Task: estimate the DFT-LDA result for RuAl6 [R-3].
Answer: density of states within about 0.2 eV of the Fermi level 0.265 states/eV per atom

Q: What does DFT (PBEsol) give for L10 titanium aluminide (-2.4% uniaxial deformation along [110], cell otherwise fixed)?
A: The density of states within about 0.2 eV of the Fermi level is 0.898 states/eV per atom, the mean Fermi velocity is 3.743 10⁵ m/s, the Drude plasma energy (mean over directions) is 5.071 eV, the resistivity times mean free path, ρλ (mean over directions) is 8.359 10⁻¹⁶ Ω m², the energy relative to the unstrained cell is 4.821 meV/atom and the uniaxial stress, positive in tension is -4.153 GPa.

Task: estimate the DFT (r2SCAN) result for Ti2TaNbC4 [P4/mmm] (using the Hf2TaNbC4 cell parameters).
Answer: density of states within about 0.2 eV of the Fermi level 0.317 states/eV per atom

Task: estimate the vdW-DF result for CaNi2As2 [I4/mmm].
Answer: density of states within about 0.2 eV of the Fermi level 0.595 states/eV per atom